First-principles data

wurtzite Al0.75Sc0.25N with Ge on 6.25% of the cation sites and compensating vacancies on 2.08% of the cation sites, stress-free, one quasi-random Al32Sc12Ge3N48 cell, uniform polarization reversal through the layered hexagonal structure by DFT (PBEsol) (remark: not checked against measurements) => switching barrier 103.7 meV per formula unit, energy of the reversed state relative to the start, with the dopants left in place 4.1 meV per formula unit, spontaneous polarization (half the charge switched along c) 115.1 μC/cm²
alpha-MoTe2, Ru_Mo by HSE06 hybrid DFT (remark: less sure for a partly filled d or f shell; a lower state may be missing) => transition level above valence band (0/-1) 0.88 eV, transition level below conduction band (0/-1) 0.33 eV
α-quartz SiO2 (space group P3221), As on O's site, net spin 0 μB at charge +3 and 1 μB at charge +2 by DD-r2SCAN (remark: it has rearranged away from the named sites; an unsure charge correction; a lower state was found) => transition level above valence band (+3/+2) 2.66 eV, transition level below conduction band (+3/+2) 7.92 eV
NH2NH adsorbed on Ru(0001) precovered with 11.8 O per nm², 1.02 nm² cell by rev-vdW-DF2 (remark: this method missed its lab check on clean surfaces) => formation energy (against NH3(g) and H2(g)) 0.69 eV, change in adsorption energy from the clean surface (positive if weaker) 0.64 eV